Calculated properties

According to r2SCAN, orthorhombic V₇SiAl₄C₄ (Aem2, orthorhombic) (well-separated dopants) has a shortest Si–Si distance of 5.350 Å.
According to r²SCAN+D3(BJ), triclinic ZrS₂I₂ (P-1, triclinic) has a calculated E_gap of 1.47 eV.